First-principles data

compound & space group & system & method & remark & result \\
\hline
silicon carbide & No. 216 & Pb on Si's site at the coherent twin boundary on (111), rotational twin, charge state 0 & HSE06 on r2SCAN geometries & not checked against measurements & segregation energy (on the site nearest the fault plane, negative if bound) -0.047 eV \\
Ru & Fm-3m & Ga on Ru's site at the intrinsic stacking fault on (111) & r2SCAN (VASP) & not checked against measurements; the reference site may not be converged & segregation energy (on the site nearest the fault plane, negative if bound) 0.398 eV; segregation energy (on the lowest site near the fault, negative if bound) -0.073 eV \\